| compound | symmetry | method | remark | energy per atom referenced to the Pmmn structure [meV atom⁻¹] |
|---|---|---|---|---|
| MoPt$_{3}$ | Pmmm, orthorhombic | DFT (LDA) | doubtful: it includes the strain energy of another functional's geometry | 26.41 |
| Au$_{2}$InSn | R3m, rhombohedral | optB88-vdW | doubtful: it includes the strain energy of another functional's geometry | 74.21 |
| RhPd$_{3}$ | C2/m, monoclinic | vdW-DF-cx | doubtful: it includes the strain energy of another functional's geometry | -52.44 |
| Au$_{3}$Cu | Imm2, orthorhombic | EAM (force field) | - | 12.60 |
| CsNa2As | R3m | AM05 | - | 29.55 |
| Au2CuIn | I4/mmm | HISS | doubtful: it includes the strain energy of another functional's geometry | 1.47 |
| Ag3Sn | Imm2 | MACE-MPA-0 (machine-learned potential) | - | 32.73 |
| MoNi$_{3}$ | Pm$\bar{3}$n, cubic | PET-OMat-S (machine-learned potential) | - | 93.05 |
| PtCu | Cmmm | DFT (LDA) | doubtful: it includes the strain energy of another functional's geometry | -19.81 |
| LiTlO | C2/m, monoclinic | MACE-MPA-0+D3(BJ) (machine-learned potential) | - | 57.29 |